{"compound": "Al1 Cu1", "space_group": "C2/m", "system": "Ti_Al, Al sublattice 4i, first neighbor Cu, first-neighbor distance 2.50 Å, cell choice β = 125°", "method": "RPBE", "remark": "not checked against measurements", "ΔEf relative to the most stable Ti site (Cu-rich limit set by E_f = 0 for a native defect) [eV]": 0.18, "ΔEf relative to the most stable Ti site (Al-rich limit set by E_f = 0 for a native defect) [eV]": 0.70, "ΔEf relative to the most stable Ti site (midpoint chemical potentials) [eV]": 0.30}
{"compound": "low quartz (silica)", "system": "Cu_Si, charge -2, spin 1/2, about C2 symmetry, nucleus: Cu with 4 O at 1.87 to 1.93 Å, part of the defect and with the most spin", "method": "PBEsol on HSE06 geometries", "remark": "transition-metal guests' couplings missed their lab check; much of the isotropic part may be the PAW potential's error; the orbital term is left out, and may be large", "isotropic ⁶³Cu HFCC [MHz]": -160}
{"compound": "the gas-phase reaction Zr(CH2tBu)(NMe2)3 → Zr(NMe2)3 + CH2tBu", "method": "a collision-limit estimate on ωB97M(2)//PBE0-D3(BJ)", "remark": "not checked against measurements", "upper bound on log10(k∞/s⁻¹) at 200 °C": -12.6, "upper bound on log10(k∞/s⁻¹) at 300 °C": -6.8, "upper bound on log10(k∞/s⁻¹) at 400 °C": -2.8}
{"compound": "C on Si's site near the interface of nitrided SiO2 on 4H-SiC(11-20)", "system": "2.3 Å into the 4H-SiC from interface 2, at a site bonded to 3 C + 1 N", "method": "HISS", "remark": "one site in one model; the same calculation in HSE06 missed its lab check", "position of the 0/-1 charge transition level relative to the valence-band maximum of 4H-SiC [eV]": 3.57}
{"compound": "amorphous In-Ga-Zn oxide (In:Ga:Zn = 1:1:2)", "system": "O atom (bonded to 2 In and 2 Zn; 3.21 Å from the defect) at an O vacancy holding two H (charge 0; as two H on metals; the missing O was bonded to 2 In and 2 Zn; nearest metals Zn at 1.8 Å, In at 2.2 Å, In at 2.4 Å, Zn at 3.0 Å and Ga at 3.4 Å)", "method": "HSE06 on r2SCAN geometries", "remark": "such values missed their lab check; a learned potential made the glass", "C_Q(¹⁷O) [MHz]": -2.43}
{"compound": "Si36N22C28H54 model of a-SiCN:H at 39 at% H", "system": "reaction Si-H + CH3OH → Si-OCH3 + H2 of one molecule with one Si-H bond, 3-bond average, typical sites", "method": "rev-vdW-DF2 on r2SCAN+rVV10 geometries", "remark": "the same calculation in r2SCAN+rVV10 missed its lab check on reaction energies; the glass is a bond-switching model", "ΔE_rxn (vs. free molecule + empty glass, by-product removed to the gas phase, negative = favourable) [eV]": -0.97}
{"compound": "AlCl2(H2O)–AsH2 in aqueous solution", "system": "before the bond indicated by the dash is attacked", "method": "B3LYP-D4/C-PCM", "d(Al–As) for the bond to the leaving group [Å]": 2.432}
{"compound": "gas-phase ion-pair formation e⁻ + SeMe(NHMe) → SeMe⁻ + NHMe⁺ (rearranged) + e⁻", "method": "ωB97M-V//ωB97X-D3(BJ)", "remark": "not checked against measurements", "minimum energy thermochemically required for the reaction at 0 K [eV]": 6.47}
{"compound": "a-Al2O3 with 7.2 surface OH sites per nm²", "system": "band of the bend of OH bonded to three Al (the lower in wavenumber of 2 such; one mode per cell), computational cell 1.1 nm² in area", "method": "rev-vdW-DF2", "remark": "such values missed their lab check in r2SCAN+rVV10; one small patch, and a learned potential made the glass", "harmonic frequency [cm^-1]": 1112}
{"compound": "amorphous Ga2O3", "system": "Ga atom (neighbours O at 1.85, 1.87 and 1.91 Å; nearest metal Ga at 2.93 Å; 1.68 Å from the defect) with the most spin in its sphere at an O vacancy (charge +1; the missing O was bonded to 3 Ga; nearest metals Ga at 1.7 Å, Ga at 2.1 Å, Ga at 2.4 Å, Ga at 2.6 Å and Ga at 3.3 Å)", "method": "HSE06 on r2SCAN geometries", "remark": "a learned potential made the glass; this form is never the stable one in HSE06", "s contribution to the local spin moment in the PAW sphere [electrons]": 0.153, "l = 1 projected spin population in the atom's PAW augmentation sphere [electrons]": 0.129, "d-projected spin population within the atomic PAW sphere [electrons]": 0.007}
{"compound": "formation of CH3COOH and Ge(OH)(GeH3)(SiH3)(OSiH3) from CH3C(O)OOH and Ge(OH)(GeH3)(SiH3)2 in aqueous solution", "system": "in pure water, 1 M undissociated molecules, continuum solvation only", "method": "ωB97M-V/C-PCM//B3LYP-D4", "remark": "checked against only a few measurements", "ΔG_rxn at 25 °C [kJ/mol]": -443.1}
{"compound": "H adatom on acetylacetonate-covered Ir(111) (1.9 ligands nm⁻²)", "system": "1.61 nm² cell, acac: acetylacetonate", "method": "r2SCAN+rVV10//rev-vdW-DF2", "remark": "the same calculation in rev-vdW-DF2 missed its lab check on clean surfaces", "energy of formation from H2(g) [eV]": -0.58}
{"compound": "dissociation of adsorbed cyclo[CCCHCH(O)CHCH] into cyclo[CCCCHCH(O)CH]* and H* on Mo(110)", "method": "RPBE//rev-vdW-DF2", "remark": "not checked against measurements", "ΔEr (each adsorbed species calculated separately) [eV]": 0.39}
{"compound": "W monomer on Cu(100) with a quarter of the first-layer atoms replaced by Al", "method": "RPBE", "remark": "the same calculation in r2SCAN+rVV10 missed its lab check on metal adatoms; the adatom is metastable, as it's lower once it enters or rearranges the surface; functionals disagree on its spin; the added element's arrangement is assumed", "energy change on adsorbing an isolated atom on the surface (negative if bound) [eV]": -3.152}
{"compound": "the reaction Al(N(CH3)2)2* + ScCl3* → Al(N(CH3)2)2Cl* + ScCl2* on Al/Sc-terminated Al3Sc(111)", "method": "harmonic transition-state theory on RPBE//rev-vdW-DF2", "lg(kf/s⁻¹) at 200 °C, site-normalised, unit coverages": 0.3, "lg(kf/s⁻¹) at 300 °C, site-normalised, unit coverages": 2.3, "lg(kf/s⁻¹) at 400 °C, site-normalised, unit coverages": 3.8, "log10 of the reverse rate coefficient in s⁻¹ per surface site at 300 °C, for unit coverages of the reacting species": 11.6}
{"compound": "Si segregated at the Σ9 (221)[1-10] symmetric tilt grain boundary in fcc Rh", "system": "segregation site: most compressed Rh, boundary area per solute atom = 0.87 nm²", "method": "r²SCAN", "remark": "this method missed its lab check", "energy change on moving the solute from a substitutional site in bulk Rh to the segregation site [eV]": -0.02}
{"compound": "amorphous InGaZnO4", "system": "O atom (bonded to 2 Ga and 1 Zn; 3.14 Å from the defect) at an O vacancy (charge 0; the missing O was bonded to 1 Ga and 3 Zn; nearest metals Zn at 1.7 Å, Zn at 1.8 Å, Ga at 1.8 Å, Zn at 2.6 Å and In at 3.4 Å)", "method": "r²SCAN", "remark": "such values missed their lab check; a learned potential made the glass", "C_Q(¹⁷O) [MHz]": 4.40, "EFG tensor asymmetry": 0.76}
{"compound": "one Fe adatom on free-standing monolayer 1H-MoS2 with a 21.8° pentagon-heptagon tilt boundary containing Mo-Mo bonds", "system": "at the first-order saddle point of the penetration path", "method": "r2SCAN+rVV10", "remark": "the spin state depends on the k-mesh", "Hirshfeld spin population of Fe, N↑ − N↓ [μB]": 2.71, "net spin magnetization [μB]": 4}
{"compound": "a-Si3N4 with an areal density of 4.3 per nm² for NH2 and 4.3 per nm² for NH", "system": "full inhibitor layer of hexafluoroacetylacetone (enol) (bound by Hhfac + NH2* → C5HO2F6* + NH3), A = 1.16 nm², θ = 1.7 molecules nm⁻²", "method": "rev-vdW-DF2//r2SCAN+rVV10", "remark": "r2SCAN+rVV10 missed its lab check on layers' densities and losses; one patch of a glass that a learned potential made; the slab has a lower form", "average energy change of the reaction per molecule [eV]": -0.56, "ΔE for re-adding the most weakly bound molecule to the layer [eV]": -0.54}
{"compound": "wurtzite GaN alloyed with Sc at 50% of cation sites, where Sc-containing and Sc-free basal cation planes alternate", "system": "Ga24Sc24N48 periodic cell, no epitaxial constraint, relaxed lattice, free of domain walls", "method": "LDA", "remark": "not checked against measurements", "elastic tensor component C11 [GPa]": 274, "elastic tensor component C12 [GPa]": 130, "elastic tensor component C13 [GPa]": 129, "elastic tensor component C33 [GPa]": 200, "elastic tensor component C44 [GPa]": 56}
{"compound": "amorphous In-Ga-Zn oxide (In:Ga:Zn = 10:1:1)", "system": "In atom (bonded to 6 O; to 5 O without the defect; 3.76 Å from the defect) at interstitial H (charge -1; as a hydroxyl; nearest metals In at 2.6 Å, In at 2.6 Å, In at 2.8 Å, In at 2.9 Å and In at 3.0 Å)", "method": "HSE06 on r2SCAN geometries", "remark": "such values missed their lab check, which had only other elements; a learned potential made the glass; it may ionize in a larger cell; metals trap two of the electrons, and in HSE06 such forms are almost never as stable as charge +1; includes a lasting rearrangement of the glass", "¹¹⁵In nuclear quadrupole coupling constant (C_Q) [MHz]": 113}
{"compound": "Al/Co(0001) (single adatom, B step, triangular microfacet)", "method": "r2SCAN+rVV10", "E(step foot) − E(terrace) [eV]": -0.632}
{"compound": "gas-phase dissociative ionization e⁻ + GeMe(NH2) → Ge(NH2) + CH3⁺ + 2 e⁻", "method": "CCSD(T)//ωB97X-D3(BJ)", "remark": "not checked against measurements", "minimum energy thermochemically required for the reaction at 0 K [eV]": 12.55}
{"compound": "gas-phase abstraction Ru(CH2CHCHCH2)(PhEt) + CH3 → Ru(cyclo[C(CH2CH2)CHCHCHCHCH])(CH2CHCHCH2) + CH4", "system": "PhEt: ethylbenzene", "method": "transition-state theory with Eckart tunneling on ωB97M-V//ωB97X-D3(BJ)", "remark": "not checked against measurements", "log10 of the ratio of reaction rate to collision rate at 100 °C in the high-pressure limit": -11.4, "log10 of the ratio of reaction rate to collision rate at 200 °C in the high-pressure limit": -10.2, "log10 of the ratio of reaction rate to collision rate at 300 °C in the high-pressure limit": -9.3, "log10 of the ratio of reaction rate to collision rate at 400 °C in the high-pressure limit": -8.6}